Q: What does PBEsol give for planar-constrained layered-hexagonal Zn0.67Mg0.33O:S (S on 2.08% of anion sites) (fully relaxed, single Zn32Mg16O47S SQS) (remark: the same calculation in HSE06 missed its lab check)?
A: The calculated energy gap (counting any defect levels) is 1.4 eV.

Q: What does HSE06 give for C on O's site next to Sn on Hf's site in monoclinic HfO2 (P21/c) (charge +1, spin 1/2, on the O site with 3 Hf at a mean 2.08 Å, about C1 symmetry, nucleus: O with 3 Hf at 2.10 to 2.16 Å, 2.72 Å from the atom with the most spin) (remark: this charge is never the stable one)?
A: The local p-channel spin population (PAW-sphere projection) is 0.025 electrons.